Al₃PtWTi (space group Amm2, no. 38) by PBEsol+DMFT → maximum dynamically screened moment of a d shell in the paramagnetic state 0.109 Bohr magnetons, max. instantaneous d moment 1.603 Bohr magnetons, quasiparticle mass enhancement 1.079
Pb₄SSeTe₂ (space group R3m, no. 160) by MACE-MPA-0 (machine-learned potential) → frequency of the lowest Γ-point optical mode (negative values denote imaginary frequencies) 25.58 cm-1
MgLa2TiO6 (space group C2/m) by vdW-DF2 (remark: doubtful: it includes the strain energy of another functional's geometry) → ΔHf -3.6 eV per atom
InLaY₂O (space group P4/mmm, no. 123) by r2SCAN → ρ0λ along c 15.73 10⁻¹⁶ Ω m²
MoWS₄ (space group P-6m2, no. 187), +4.5% biaxial strain in the (0001) plane by optB88-vdW (remark: doubtful: the gap is so narrow that the bands may be crossed or inverted) → theoretical Eg (direct) 1.081 eV; vs measured: unstrained Mo0.5W0.5S2 (alloy, P63/mmc): smallest direct gap 1.86 eV (300 K, A exciton transition energy, exciton binding not added)
CuPdAsO (space group P4/nmm, no. 129) by MACE-MPA-0 (machine-learned potential) (remark: without LO-TO splitting) → ω_max(Γ) 449 cm-1
Ir₃Fe (space group R-3m, no. 166) by vdW-DF-cx → magnetization M 0.8 μB/atom
Al₂CuNi (space group R3m, no. 160) by optB86b-vdW (remark: doubtful) → mean Fermi velocity ⟨vF⟩ 6.062 10⁵ m/s